| crystal | case | functional | separation between the hydrogen atom and each of its 3 nearest aluminum atoms [Å] | k$_{stretch}$(H–Al) for the 3 nearest Al atoms [eV/Å²] | H–Al distance (4th nearest Al atom) [Å] | k$_{stretch}$(H–Al) for the 4th nearest Al [eV/Å²] |
|---|---|---|---|---|---|---|
| 2H-AlN | H substitutional on N, charge +2 | DFT-r2SCAN | 2.01 | -0.7 | 2.75 | -0.7 |